Simulation summary

Crystal, Space group, Method, Result
Fe4RuIr5, P4/mmm, r2SCAN meta-GGA, Fe 3d electron count per atom (filled states) 6.5; centre of gravity of the occupied Fe 3d states with respect to the Fermi energy -3.59 eV; Ru 4d electron count per atom (filled states) 7.2; centre of gravity of the occupied Ru 4d states with respect to the Fermi energy -3.29 eV; Ir 5d electron count per atom (filled states) 8.0; centre of gravity of the occupied Ir 5d states with respect to the Fermi energy -3.50 eV
C16H36I8N4O4Pb3, P-1, r2SCAN+rVV10, N 2p electron count per atom (filled states) 2.9; N 2p-band center vs. VBM (occupied states) -6.14 eV; H 1s electron count per atom (filled states) 0.6; H 1s-band center vs. VBM (occupied states) -5.86 eV; Pb 6s electron count per atom (filled states) 2.0; Pb 6s-band center vs. VBM (occupied states) -6.73 eV
FeB-type zirconium monogermanide, -, r2SCAN meta-GGA, Zr 4d electron count per atom (filled states) 3.2; centre of gravity of the occupied Zr 4d states with respect to the Fermi energy -2.37 eV; Ge 4s electron count per atom (filled states) 1.3; centre of gravity of the occupied Ge 4s states with respect to the Fermi energy -9.50 eV; Ge 4p electron count per atom (filled states) 2.9; centre of gravity of the occupied Ge 4p states with respect to the Fermi energy -3.59 eV
Ti2TaS6, P-31m, r2SCAN+rVV10, Ti 3d electron count per atom (filled states) 2.7; centre of gravity of the occupied Ti 3d states with respect to the Fermi energy -3.57 eV; Ta 5d electron count per atom (filled states) 3.6; S 3p electron count per atom (filled states) 4.5; centre of gravity of the occupied S 3p states with respect to the Fermi energy -3.63 eV
NiCrTe4, P2/m, r2SCAN+rVV10, Te 5p electron count per atom (filled states) 4.2; centre of gravity of the occupied Te 5p states with respect to the Fermi energy -3.02 eV
SrCu(SeO4)2, P-1, r2SCAN+U, Cu 3d electron count per atom (filled states) 9.1; Cu 3d-band center vs. VBM (occupied states) -3.08 eV; Se 4p electron count per atom (filled states) 1.4; Se 4p-band center vs. VBM (occupied states) -5.65 eV; O 2p electron count per atom (filled states) 4.9; O 2p-band center vs. VBM (occupied states) -2.59 eV
LaNiRhGaP, P4/nmm, r2SCAN meta-GGA, P 3p electron count per atom (filled states) 3.8; centre of gravity of the occupied P 3p states with respect to the Fermi energy -4.20 eV
Cs3Ag2MnBr9, P-3m1, r2SCAN+U+rVV10, Br 4p electron count per atom (filled states) 5.6; centre of gravity of the occupied Br 4p states with respect to the Fermi energy -1.98 eV